First-principles data

gaseous PH2(NCO)⁻, doublet, in loosely held pieces, anion of: (isocyanato)phosphine by ωB97X-D3(BJ) => shortest P-H distance 1.416 Å, P-N distance 2.603 Å